Computed values

Calculations on YAuIn5 in P4/mmm with r2SCAN yield a principal component of the electric field gradient at the gold site of 2.99 ×10²¹ V/m², a gold electric field gradient (EFG) asymmetry parameter of 0.00, a magnitude of the Au quadrupole coupling constant of 39.5 MHz and a highest NQR transition frequency for Au of 19.7 MHz. With r2SCAN, we obtain for the Sr-Y-Sn compound SrY2Sn2 in P4/mbm, No. 127 a principal component of the electric field gradient at the yttrium site of 2.48 ×10²¹ V/m², an yttrium electric field gradient (EFG) asymmetry parameter of 0.04, a principal component of the electric field gradient at the strontium site of 2.29 ×10²¹ V/m², a strontium electric field gradient (EFG) asymmetry parameter of 0.26, a magnitude of the Sr quadrupole coupling constant of 16.9 MHz and a highest NQR transition frequency for Sr of 2.80 MHz. Calculations on CsHgSbTe3 in Cmc21, No. 36 with r2SCAN+rVV10 yield a principal component of the electric field gradient at the mercury site of -12.8 ×10²¹ V/m² and a mercury electric field gradient (EFG) asymmetry parameter of 0.53. Calculations on strontium lanthanum gold telluride (SrLaAuTe3) in Cmcm, No. 63 with r2SCAN+rVV10 yield a principal component of the electric field gradient at the gold site of -6.81 ×10²¹ V/m², a gold electric field gradient (EFG) asymmetry parameter of 0.88, a magnitude of the Au quadrupole coupling constant of 90.1 MHz and a highest NQR transition frequency for Au of 50.5 MHz. With r2SCAN, we obtain for lanthanum indium oxide (La9In3O2) in P-3m1, No. 164 a principal component of the electric field gradient at the oxygen site of -0.09 ×10²¹ V/m², an oxygen electric field gradient (EFG) asymmetry parameter of 0.35, a magnitude of the O quadrupole coupling constant of 0.056 MHz and a highest NQR transition frequency for O of 0.016 MHz. Calculations on IrPtGe2 in P21/m with r2SCAN yield a principal component of the electric field gradient at the iridium site of 12.1 ×10²¹ V/m², an iridium electric field gradient (EFG) asymmetry parameter of 0.58, a magnitude of the Ir quadrupole coupling constant of 239 MHz, a highest NQR transition frequency for Ir of 126 MHz, a principal component of the electric field gradient at the platinum site of 14.8 ×10²¹ V/m² and a platinum electric field gradient (EFG) asymmetry parameter of 0.99. With r2SCAN+rVV10, we obtain for cesium gold bromide (CsAuBr6) in P-1, No. 2 a principal component of the electric field gradient at the gold site of -4.74 ×10²¹ V/m² and a gold electric field gradient (EFG) asymmetry parameter of 0.17. Calculations on the Pt-Cu-Ga compound PtCuGa in C2/m, No. 12 with r2SCAN yield a principal component of the electric field gradient at the platinum site of -10.6 ×10²¹ V/m² and a platinum electric field gradient (EFG) asymmetry parameter of 0.75. With r2SCAN+rVV10, we obtain for rubidium potassium gold phosphide (RbK4AuP2) in P63/mmc, No. 194 a principal component of the electric field gradient at the gold site of -65.1 ×10²¹ V/m² and a gold electric field gradient (EFG) asymmetry parameter of 0.00. With r2SCAN+rVV10, we obtain for bismuth mercury fluoride (Bi2HgF12) in P-1, No. 2 a principal component of the electric field gradient at the mercury site of 9.86 ×10²¹ V/m² and a mercury electric field gradient (EFG) asymmetry parameter of 0.19. With r2SCAN, we obtain for the Sc-Pt-Ag compound Sc4PtAg3 in P4/mmm, No. 123 a principal component of the electric field gradient at the platinum site of -4.94 ×10²¹ V/m² and a platinum electric field gradient (EFG) asymmetry parameter of 0.00. With r2SCAN, we obtain for CsPdHg3 in Pm-3m a principal component of the electric field gradient at the mercury site of -53.4 ×10²¹ V/m², a mercury electric field gradient (EFG) asymmetry parameter of 0.00, a magnitude of the Hg quadrupole coupling constant of 499 MHz and a highest NQR transition frequency for Hg of 250 MHz. Calculations on La4CoAu in C2/c with r2SCAN yield a principal component of the electric field gradient at the gold site of 4.39 ×10²¹ V/m² and a gold electric field gradient (EFG) asymmetry parameter of 0.84. With r2SCAN, we obtain for the Ca-Au-Ga compound CaAu2Ga5 in C2/m, No. 12 a principal component of the electric field gradient at the gold site of 11.7 ×10²¹ V/m² and a gold electric field gradient (EFG) asymmetry parameter of 0.37. Calculations on cesium mercury chloride (Cs3HgCl5) in I4/mcm, No. 140 with r2SCAN+rVV10 yield a principal component of the electric field gradient at the mercury site of -3.84 ×10²¹ V/m², a mercury electric field gradient (EFG) asymmetry parameter of 0.00, a magnitude of the Hg quadrupole coupling constant of 35.9 MHz and a highest NQR transition frequency for Hg of 18.0 MHz. With r2SCAN, we obtain for WNi6Au in P4/mmm a principal component of the electric field gradient at the tungsten site of 1.70 ×10²¹ V/m², a principal component of the electric field gradient at the gold site of 1.90 ×10²¹ V/m², a gold electric field gradient (EFG) asymmetry parameter of 0.00, a magnitude of the Au quadrupole coupling constant of 25.1 MHz and a highest NQR transition frequency for Au of 12.6 MHz. Calculations on the Mg-Pd-Au compound Mg2PdAu2 in C2/m, No. 12 with r2SCAN yield a principal component of the electric field gradient at the gold site of -5.32 ×10²¹ V/m², a gold electric field gradient (EFG) asymmetry parameter of 0.05, a magnitude of the Au quadrupole coupling constant of 70.4 MHz and a highest NQR transition frequency for Au of 35.2 MHz. Calculations on the Ta-Ir-Au compound Ta2IrAu in P4/mmm, No. 123 with r2SCAN yield a principal component of the electric field gradient at the tantalum site of 5.72 ×10²¹ V/m², a magnitude of the Ta quadrupole coupling constant of 439 MHz, a highest NQR transition frequency for Ta of 94.0 MHz, a principal component of the electric field gradient at the iridium site of -7.08 ×10²¹ V/m² and an iridium electric field gradient (EFG) asymmetry parameter of 0.00. With r2SCAN, we obtain for the W-Ni-Pt compound WNiPt in Imm2, No. 44 a principal component of the electric field gradient at the tungsten site of -5.44 ×10²¹ V/m² and a tungsten electric field gradient (EFG) asymmetry parameter of 0.15. Calculations on the Y-Cu-Au compound Y2Cu3Au in Imm2, No. 44 with r2SCAN yield a principal component of the electric field gradient at the gold site of -30.1 ×10²¹ V/m², a gold electric field gradient (EFG) asymmetry parameter of 0.81, a magnitude of the Au quadrupole coupling constant of 398 MHz and a highest NQR transition frequency for Au of 220 MHz. Calculations on Na4Au2BiSb in Amm2 with r2SCAN+rVV10 yield a principal component of the electric field gradient at the gold site of -37.6 ×10²¹ V/m², a gold electric field gradient (EFG) asymmetry parameter of 0.61, a magnitude of the Au quadrupole coupling constant of 497 MHz and a highest NQR transition frequency for Au of 264 MHz. With r2SCAN, we obtain for rubidium mercury fluoride (Rb2HgF5) in C2/c, No. 15 a principal component of the electric field gradient at the mercury site of -12.8 ×10²¹ V/m² and a mercury electric field gradient (EFG) asymmetry parameter of 0.60. Calculations on the La-Au-Zn compound La4AuZn3 in P4/mmm, No. 123 with r2SCAN yield a principal component of the electric field gradient at the gold site of -6.13 ×10²¹ V/m², a gold electric field gradient (EFG) asymmetry parameter of 0.00, a magnitude of the Au quadrupole coupling constant of 81.0 MHz and a highest NQR transition frequency for Au of 40.5 MHz. With r2SCAN, we obtain for titanium gold antimonide (Ti10AuSb5) in I422, No. 97 a principal component of the electric field gradient at the gold site of 13.5 ×10²¹ V/m², a gold electric field gradient (EFG) asymmetry parameter of 0.00, a magnitude of the Au quadrupole coupling constant of 179 MHz and a highest NQR transition frequency for Au of 89.3 MHz.